Calculated properties

[r²SCAN+rVV10] RbTlSiSeS2 in C2/m: V_zz(Si) = -2.52 ×10²¹ V/m², EFG asymmetry (Si) = 0.96, V_zz(Se) = 23.8 ×10²¹ V/m², EFG asymmetry (Se) = 0.15
[r2SCAN] Y2Ni6SiB in R-3m: V_zz(Y) = 1.00 ×10²¹ V/m², EFG asymmetry (Y) = 0.00, V_zz(Ni) = -2.04 ×10²¹ V/m², EFG asymmetry (Ni) = 0.87, magnitude of the Ni quadrupole coupling constant = 7.99 MHz, highest nuclear quadrupole resonance frequency of nickel = 4.47 MHz
[r2SCAN] calcium platinum tin antimonide CaPt2SnSb in P21/m, #11: V_zz(Sb) = 3.23 ×10²¹ V/m², EFG asymmetry (Sb) = 0.25, magnitude of the Sb quadrupole coupling constant = 42.4 MHz, highest nuclear quadrupole resonance frequency of antimony = 12.6 MHz
[r2SCAN] Zr6NiP2 in P-62m: V_zz(Ni) = 7.01 ×10²¹ V/m², EFG asymmetry (Ni) = 0.00, magnitude of the Ni quadrupole coupling constant = 27.4 MHz, highest nuclear quadrupole resonance frequency of nickel = 13.7 MHz, V_zz(P) = -0.08 ×10²¹ V/m², EFG asymmetry (P) = 0.00
[r2SCAN] calcium cobalt phosphide CaCo2P2 in I4/mmm, #139: V_zz(Ca) = -0.97 ×10²¹ V/m², EFG asymmetry (Ca) = 0.00, magnitude of the Ca quadrupole coupling constant = 0.956 MHz, highest nuclear quadrupole resonance frequency of calcium = 0.205 MHz, V_zz(Co) = -2.14 ×10²¹ V/m², EFG asymmetry (Co) = 0.00
[r²SCAN+rVV10] lanthanum zinc sulfide La2ZnS4 in Pnma, #62: V_zz(Zn) = -1.65 ×10²¹ V/m², EFG asymmetry (Zn) = 0.87, magnitude of the Zn quadrupole coupling constant = 4.86 MHz, highest nuclear quadrupole resonance frequency of zinc = 1.31 MHz
[r2SCAN] Sr2NiAgN in P4/mmm: V_zz(Sr) = -12.7 ×10²¹ V/m², EFG asymmetry (Sr) = 0.31, magnitude of the Sr quadrupole coupling constant = 93.8 MHz, highest nuclear quadrupole resonance frequency of strontium = 15.5 MHz, V_zz(Ni) = -1.76 ×10²¹ V/m², EFG asymmetry (Ni) = 0.00
[r2SCAN] KCuTiSeS2 in P21/m, #11: V_zz(Se) = 9.66 ×10²¹ V/m², EFG asymmetry (Se) = 0.86
[r2SCAN] NiZn2In intermetallic in Cmcm, #63: V_zz(Ni) = -1.76 ×10²¹ V/m², EFG asymmetry (Ni) = 0.18, magnitude of the Ni quadrupole coupling constant = 6.88 MHz, highest nuclear quadrupole resonance frequency of nickel = 3.46 MHz, V_zz(Zn) = 4.89 ×10²¹ V/m², EFG asymmetry (Zn) = 0.56
[r2SCAN] Ca2YPt intermetallic in P4mm, #99: V_zz(Y) = 3.24 ×10²¹ V/m², EFG asymmetry (Y) = 0.00
[r2SCAN] lanthanum iridium silicide LaIrSi2 in Cmcm, #63: V_zz(La) = 4.25 ×10²¹ V/m², EFG asymmetry (La) = 0.28, magnitude of the La quadrupole coupling constant = 21.2 MHz, highest nuclear quadrupole resonance frequency of lanthanum = 4.50 MHz
[r2SCAN] PmCuOS in P4/nmm: V_zz(Cu) = 0.32 ×10²¹ V/m², EFG asymmetry (Cu) = 0.00, magnitude of the Cu quadrupole coupling constant = 1.68 MHz, highest nuclear quadrupole resonance frequency of copper = 0.840 MHz, V_zz(O) = 1.22 ×10²¹ V/m², EFG asymmetry (O) = 0.00
[r²SCAN+rVV10] C11H12ClN3O in P-1, #2: V_zz(O) = -13.9 ×10²¹ V/m², EFG asymmetry (O) = 0.83, magnitude of the O quadrupole coupling constant = 8.61 MHz, highest nuclear quadrupole resonance frequency of oxygen = 2.34 MHz, V_zz(Cl) = -2.11 ×10²¹ V/m², EFG asymmetry (Cl) = 0.82
[r²SCAN+rVV10] Ga2TeSeS in Cc, #9: V_zz(Te) = -51.8 ×10²¹ V/m², EFG asymmetry (Te) = 0.42, V_zz(Se) = -19.0 ×10²¹ V/m², EFG asymmetry (Se) = 0.29, V_zz(S) = -11.2 ×10²¹ V/m², EFG asymmetry (S) = 0.09
[r2SCAN] yttrium scandium carbide Y2Sc2C3 in C2/m, #12: V_zz(Y) = 16.2 ×10²¹ V/m², EFG asymmetry (Y) = 0.15, V_zz(Sc) = -6.19 ×10²¹ V/m², EFG asymmetry (Sc) = 0.70, magnitude of the Sc quadrupole coupling constant = 33.0 MHz, highest nuclear quadrupole resonance frequency of scandium = 6.69 MHz
[r2SCAN] ZnSnP2 in P-4m2: V_zz(P) = -6.96 ×10²¹ V/m², EFG asymmetry (P) = 0.63